With vdW-DF2, we obtain for CH2 adsorbed on Ru(0001), with a quarter layer of O in hcp hollows (2×2) (coverage 0.99 per nm², intact) a min. d(C–Ru), adsorbate C to surface Ru of 2.09 Å.